Simulation summary

With r2SCAN, we obtain for Ag4Au4Ge (silver gold germanide) in I4/mmm a ΔE_f of 0.0 eV/atom.

With r2SCAN+U, we obtain for TlNp2Cl7 (thallium neptunium chloride) in C2/m a ΔE_f of -2.1 eV/atom.

With r2SCAN, we obtain for Na2CuPt2O6 in C2/m a ΔE_f of -1.0 eV/atom.

With r2SCAN+rVV10, we obtain for In2Te3 (indium telluride) in C2/m a ΔE_f of -0.3 eV/atom. When In2Te3 (β, F-43m) is measured, the formation enthalpy is -199 kJ/mol.

With r2SCAN, we obtain for AgIn3Sn2S8 in R3m a ΔE_f of -0.6 eV/atom.

With r2SCAN, we obtain for the Rh-Bi compound Rh7Bi in Fm-3m a ΔE_f of 0.0 eV/atom.

With r2SCAN, we obtain for MnPdPt2 in I4/mmm a ΔE_f of -0.4 eV/atom.

With r2SCAN, we obtain for μ-phase Fe6Ta7 a ΔE_f of -0.1 eV/atom.

Calculations on Rh3PtSn in P-1 with r2SCAN yield a ΔE_f of -0.2 eV/atom.

Calculations on LaCo2B6 (lanthanum cobalt boride) in Immm with r2SCAN yield a ΔE_f of -0.4 eV/atom.

With r2SCAN+U+rVV10, we obtain for NiO8S2 in C2/m a ΔE_f of -1.1 eV/atom.

Calculations on La3Ni3Ge (lanthanum nickel germanide) in C2/m with r2SCAN yield a ΔE_f of -0.4 eV/atom.

Calculations on BrCdLiS in P3m1 with r2SCAN+rVV10 yield a ΔE_f of -1.2 eV/atom.

Calculations on ErReB4 (erbium rhenium boride) in Pbam with r2SCAN yield a ΔE_f of -0.7 eV/atom.

Calculations on the Ca-Rh-Ag compound Ca8RhAg2 in C2/m with r2SCAN yield a ΔE_f of -0.2 eV/atom.

With r2SCAN+U, we obtain for Bi3WO7 in C2 a ΔE_f of -1.6 eV/atom.